Within r²SCAN + Boltzmann transport with a constant mean free path, NaSn5 (space group P-421m) (geometry optimized at the r²SCAN level) (remark: this method missed its lab check; so anisotropic that a polycrystal's value can lie far from the mean) is found to have a Hall carrier density at 295 K from the absolute value of the average Hall coefficient of 0.303 ×10²² cm⁻³ and a μ_Hall/ℓ (T = 295 K, MFP ℓ in nm) of 6.69 cm²/(V s).
half-Heusler ZrNiBi (geometry optimized at the r²SCAN level) was studied in PBEsol + Boltzmann transport with a constant mean free path (remark: the same calculation in r2SCAN missed its lab check), where its Hall carrier density at 295 K from the absolute value of the average Hall coefficient equals 3.43 ×10²² cm⁻³ and its μ_Hall/ℓ (T = 295 K, MFP ℓ in nm) equals 1.38 cm²/(V s).